HSE06 run on TaZrCrRu (P4mm), on the lattice of TaNbCrRu finished: net magnetization = 0.21 μ_B/atom
PBEsol run on InBAl₆N₈ (P3m1) finished: lowest ω_opt(Γ) (< 0 if imaginary) = 61.71 cm⁻¹
AM05 run on Mg₂YAs₂ (P-3m1) finished: ΔEf = -0.84 eV per atom
MACE-MPA-0 (machine-learned potential) run on HfCu₃S₄ (P-43m) (remark: without LO-TO splitting) finished: top zone-centre optical mode = 373 cm⁻¹